Calculated properties

[GFN1-xTB (tight binding)] rock-salt AgBr (Fm-3m, No. 225), (111) plane strained biaxially by +0.5%: electron band mass = 0.61 m₀; vs experiment: unstrained AgBr (Fm-3m): electron mass = 0.29 m_e (weighted average over directions)
[LDA] Sb2Se3 (Pnma), +1.5% uniaxial strain along [010] (remark: doubtful): electron band mass = 0.15 m₀; vs experiment: unstrained Sb2Se3 (Pnma): electron mass = 2.2 m_e
[LDA] BaSrTi2O6 (Fm-3m): electron band mass = 0.55 m₀
[PBE] trigonal YScAl₂O₆ (P-3m1, No. 164), under biaxial strain of +1% in the (10-10) plane, other dimensions fixed: electron band mass = 0.41 m₀
[PBEsol] sulvanite-type Cu₃TaSe₄, [111] axis strained uniaxially by +2.4%: electron band mass = 1.07 m₀
[LAK] tetragonal ordered Si₀.₅Ge₂.₅N₄ (I-4, No. 82), (001) plane strained biaxially by +1.5%: electron band mass = 0.26 m₀
[r2SCAN] trigonal GeBiSb₃Se₇ (P3m1, No. 156): electron band mass = 0.16 m₀
[WC] hexagonal GaN (P6₃/mmc, No. 194): electron band mass = 0.20 m₀; vs experiment: GaN (wurtzite, P63mc): electron mass = 0.2 m_e (300 K)
[vdW-DF] trigonal Cs₄RhCuC₄ (P-3m1, No. 164): electron band mass = 0.51 m₀
[PBE] hexagonal MgZn₂O₃ (P6₃mc, No. 186), under biaxial strain of +3% in the (10-10) plane, other dimensions fixed (remark: doubtful: the differences between the cells may be largely numerical noise or rounding): electron band mass = 0.20 m₀
[r²SCAN+rVV10] tetragonal Ba₂ScNbO₆ (P4/mmm, No. 123): electron band mass = 0.46 m₀
[r2SCAN] PbSc2B2O7 (R32) (remark: doubtful): electron band mass = 1.98 m₀